First-principles data

When V₅FeSi₂ in P4̄m2 is calculated with r2SCAN+SOC, the MAE density is 0.061 MJ/m³ and the E_MAE is 0.038 meV per magnetic atom.
We ran r2SCAN+SOC on V₄Mn₅Al in P4/mmm and found that its MAE density is 0.21 MJ/m³, its E_MAE is 0.019 meV per magnetic atom, its anisotropy field is 1.3 T, its magnetic hardness parameter κ is 1.29 and its theoretical limit of the magnetic energy product (BH)_max is 31 kJ/m³.
We ran r2SCAN+SOC on CoNiPd₄ in C2/m and found that its MAE density is 0.95 MJ/m³ and its E_MAE is 0.25 meV per magnetic atom.
When PbVI₄ in C2/m is calculated with r2SCAN+SOC, the MAE density is 0.019 MJ/m³.
When CoPdPtAu in P4mm is calculated with r2SCAN+SOC, the MAE density is 0.63 MJ/m³ and the E_MAE is 0.24 meV per magnetic atom.
We ran r2SCAN+SOC on Ca₂Co₂P₂N in C2/m and found that its MAE density is 0.33 MJ/m³ and its E_MAE is 0.11 meV per magnetic atom.
We ran r2SCAN+SOC on Zr₂Co₃Al in P6₃/mmc and found that its MAE density is 0.19 MJ/m³ and its E_MAE is 0.034 meV per magnetic atom.
When La₁₂Co₆Sn in Im3̄ is calculated with r2SCAN+SOC, the MAE density is 0.062 MJ/m³ and the E_MAE is 0.034 meV per magnetic atom.
When Fe₂Co₅Si in Pbam is calculated with r2SCAN+SOC, the MAE density is 0.18 MJ/m³, the E_MAE is 0.014 meV per magnetic atom, the anisotropy field is 0.26 T, the magnetic hardness parameter κ is 0.27 and the theoretical limit of the magnetic energy product (BH)_max is 306 kJ/m³.
We ran r2SCAN+SOC on VNiP in P6̄2m and found that its MAE density is 0.070 MJ/m³ and its E_MAE is 0.015 meV per magnetic atom.
When Ti₂FeNi₉ in P4/mmm is calculated with r2SCAN+SOC, the MAE density is -0.060 MJ/m³ and the E_MAE is -0.025 meV per magnetic atom.
We ran r2SCAN+SOC on Sc₆FeTe₂ in P6̄2m and found that its MAE density is -0.10 MJ/m³ and its E_MAE is -0.13 meV per magnetic atom.